[rev-vdW-DF2] (110)-oriented silicon with hydrogen surface termination outside the reaction site, band of the Si-H stretch of SiH2 bonded to Cl and Ge (2 modes per cell) at the reacting site before the step SiH2Cl* → SiH* + HCl(g) (at two bonded surface atoms (Ge-SiH2Cl and Ge-H)), 1.3 nm² surface cell: harmonic wavenumber (intensity-weighted mean) = 2157 cm-1
[DFT-r2SCAN] a-In–Ga–Zn–O with cation ratio In:Ga:Zn = 4:2:3, O atom (bonded to 2 In and 2 Zn; 3.97 Å from the defect) at interstitial H (charge +1; as a hydroxyl; nearest metals Ga at 2.4 Å, In at 2.7 Å, Ga at 2.8 Å, In at 2.8 Å and In at 2.8 Å) (remark: such values missed their lab check; a learned potential made the glass): quadrupole coupling C_Q of ¹⁷O = 2.50 MHz, field-gradient asymmetry η = 0.37